{"compound": "Au2 Cs1 Rb1 Se4 Te2", "space_group": "No. 5", "system": "+0.5% uniaxial strain along [100]", "method": "PET-OMat-S+D3(BJ) (machine-learned potential)", "volume [Å³ per atom]": 31.4}
{"compound": "Sc2 Te1", "space_group": "No. 164", "method": "GGA-PBEsol", "resistivity times mean free path, ρλ (mean over directions) [10⁻¹⁶ Ω m²]": 22.38, "resistivity times mean free path, ρλ (in the basal plane) [10⁻¹⁶ Ω m²]": 19.91, "resistivity times mean free path, ρλ (along c) [10⁻¹⁶ Ω m²]": 29.77, "Poisson's ratio (Hill average)": 0.314, "longitudinal speed of sound in a polycrystal [km/s]": 4.434, "transverse speed of sound in a polycrystal [km/s]": 2.308}
{"compound": "TlIO3", "space_group": "R3m", "method": "GGA-PBEsol", "static dielectric constant": 24.5}
{"compound": "Br1 La1 O1", "space_group": "No. 129", "system": "at 1 GPa", "method": "optB88-vdW", "lowest optical phonon at the zone centre (negative if imaginary) [cm⁻¹]": 98.92}
{"compound": "CdGePSb", "space_group": "I212121", "method": "PET-OMat-S+D3(BJ) (machine-learned potential)", "bulk modulus [GPa]": 53}
{"compound": "Ga3 Pt1 Sr1", "space_group": "No. 107", "method": "HSE12s", "volume [Å³ per atom]": 20.7}
{"compound": "Mo1 W1", "space_group": "No. 11", "method": "GAM", "density of states within about 0.2 eV of the Fermi level [states/eV per atom]": 0.481, "mean Fermi velocity [10⁵ m/s]": 6.787, "energy relative to the Cmmm structure [meV/atom]": 0.13}
{"compound": "Ag3 Na1 S4 Sr2", "space_group": "No. 8", "method": "HISS+SOC", "computed band gap [eV]": 2.67}
{"compound": "Rh1 Ti3", "space_group": "No. 223", "method": "r2SCAN+D3(BJ)-ATM", "density of states within about 0.2 eV of the Fermi level [states/eV per atom]": 1.371}
{"compound": "Au1 O2 Sc1", "space_group": "No. 194", "method": "r2SCAN+D3(BJ)-ATM", "static dielectric constant": 13.4}
{"compound": "HfSeTe", "space_group": "P3m1", "system": "+3% biaxial strain in the (0001) plane, other dimensions held", "method": "HSE12s", "computed smallest direct gap [eV]": 1.518}
{"compound": "Nb1 Rh2", "space_group": "No. 194", "method": "r²SCAN", "density of states within about 0.2 eV of the Fermi level [states/eV per atom]": 0.962, "Drude plasma energy (mean over directions) [eV]": 3.939, "Drude plasma energy (in the basal plane) [eV]": 3.414, "Drude plasma energy (along c) [eV]": 4.821, "resistivity times mean free path, ρλ (mean over directions) [10⁻¹⁶ Ω m²]": 10.57, "resistivity times mean free path, ρλ (in the basal plane) [10⁻¹⁶ Ω m²]": 15.46}
{"compound": "InGa2AlSb4", "space_group": "R3m", "method": "DFT-LDA", "computed band gap [eV]": 0.00}
{"compound": "Al2 As6 Ga5 Sb1", "space_group": "No. 160", "system": "+3% uniaxial strain along [11-20]", "method": "GGA-PBEsol", "lowest optical phonon at the zone centre (negative if imaginary) [cm⁻¹]": 30.79}
{"compound": "palmierite-type Ba3Nb2O8", "space_group": "R-3m", "system": "-0.8% biaxial strain in the (0001) plane", "method": "HSE06+BSE", "binding energy of the lowest direct exciton [eV]": 1.227, "energy of the lowest bright exciton [eV]": 5.107, "refractive index at 589 nm with excitons": 2.000}
{"compound": "YAgSSe", "space_group": "Cmm2", "system": "+2.25% uniaxial strain along [010], other dimensions held", "method": "r2SCAN+D3(BJ)-ATM", "remark": "without LO-TO splitting", "highest zone-center phonon frequency [cm⁻¹]": 302}
{"compound": "Al2 Ga2 In3 Sb7", "space_group": "No. 119", "method": "GGA-PBEsol", "shear modulus (Hill average) [GPa]": 24.82, "Young's modulus (Hill average) [GPa]": 63.41, "elastic constant C11 [GPa]": 85.01, "elastic constant C12 [GPa]": 21.77, "elastic constant C13 [GPa]": 36.12, "elastic constant C33 [GPa]": 69.38}
{"compound": "Au4 Sc1", "space_group": "No. 12", "method": "HSEsol", "volume [Å³ per atom]": 17.2}
{"compound": "Ni3 Zn1", "space_group": "No. 221", "system": "on the lattice of Ni3Al", "method": "r²SCAN", "net magnetic moment [μB per atom]": 0.36}
{"compound": "Ga1 Ge3 Ti2", "space_group": "No. 38", "system": "+2.4% biaxial strain in the (001) plane, other dimensions held", "method": "GGA-PBEsol", "remark": "without LO-TO splitting", "highest zone-center phonon frequency [cm⁻¹]": 270}
{"compound": "Ni2 Rh1 Ta1", "space_group": "No. 119", "method": "GGA-PBEsol", "density [g/cm³]": 13.00, "mean distance to the nearest neighbour [Å]": 2.615, "lattice constant a [Å]": 3.698, "lattice constant c [Å]": 7.496, "mean distance from the Ni site to its 12 nearest neighbours [Å]": 2.627}
{"compound": "N1 Ti1 V2", "space_group": "No. 129", "method": "DFT-LDA", "remark": "doubtful: it includes the strain energy of another functional's geometry", "formation energy [eV per atom]": -1.10}
{"compound": "Mo1 Se6 Sn1 Ta1", "space_group": "No. 156", "method": "r2SCAN+rVV10", "density of states within about 0.2 eV of the Fermi level [states/eV per atom]": 0.368}
{"compound": "Ir4 Ni1 Si2", "space_group": "No. 166", "system": "+3% biaxial strain in the (0001) plane", "method": "PET-OMAD-S (machine-learned potential)", "remark": "without LO-TO splitting", "highest zone-center phonon frequency [cm⁻¹]": 380}